1. amorphous InGaZnO4 (a-InGaZnO4), H atom (of a hydroxyl; nearest O at 0.979 and 2.01 Å; its O has Zn at 1.91 Å (which has 4 O), Ga at 2.13 Å (5 O), In at 2.31 Å (6 O)) at interstitial H (charge +1; as a hydroxyl; nearest metals Zn at 2.2 Å, In at 2.5 Å, In at 2.6 Å, Ga at 2.6 Å and In at 2.7 Å): DFT-r2SCAN (remark: such values missed their lab check, which had only other elements; a learned potential made the glass) quadrupole coupling C_Q of ²H 0.252 MHz, field-gradient asymmetry η 0.04